crystal & space group & system & method & remark & result \\
\hline
alpha-Si3N4 & P31c & interstitial Se & r2SCAN meta-GGA & - & Eb of one added Se atom -4.50 eV; lattice volume expansion due to a single selenium interstitial 9.0 Å³; net cell magnetic moment change ΔM for one added Se atom 0.00 Bohr magnetons \\
Hf2TaC2 & C2/c & interstitial Se & r2SCAN meta-GGA & - & Eb of one added Se atom 0.19 eV; lattice volume expansion due to a single selenium interstitial 15.7 Å³; net cell magnetic moment change ΔM for one added Se atom 0.00 Bohr magnetons \\
B₃Pd₇ & P6₃mc & selenium in an interstitial position & r2SCAN meta-GGA & with one B atom pushed out of its site, with the framework broken & Eb of one added Se atom -1.83 eV \\
ordered Hg₀.₅Cd₀.₅Te & P4̄m2 & selenium in an interstitial position & r2SCAN+rVV10 & - & Eb of one added Se atom -0.97 eV; lattice volume expansion due to a single selenium interstitial 11.3 Å³; net cell magnetic moment change ΔM for one added Se atom 0.00 Bohr magnetons \\
Ga₂La₅Rh & Pbam & selenium in an interstitial position & r2SCAN meta-GGA & with the framework broken & Eb of one added Se atom 2.86 eV \\
Gd₃O₂₄Y₁₃ & P1 & selenium in an interstitial position & r2SCAN meta-GGA & - & Eb of one added Se atom -3.76 eV; lattice volume expansion due to a single selenium interstitial 22.7 Å³; net cell magnetic moment change ΔM for one added Se atom 0.00 Bohr magnetons \\
monoclinic BiO₃Sr & - & selenium in an interstitial position & r2SCAN meta-GGA & with the framework broken & Eb of one added Se atom -1.87 eV \\
Ag₃Pd₆Te & P2₁/m & selenium in an interstitial position & r2SCAN meta-GGA & with the framework broken & Eb of one added Se atom -1.17 eV \\
B₂Rh₂Sr & Fddd & selenium in an interstitial position & r2SCAN meta-GGA & - & Eb of one added Se atom -2.29 eV; lattice volume expansion due to a single selenium interstitial 17.7 Å³; net cell magnetic moment change ΔM for one added Se atom 0.00 Bohr magnetons \\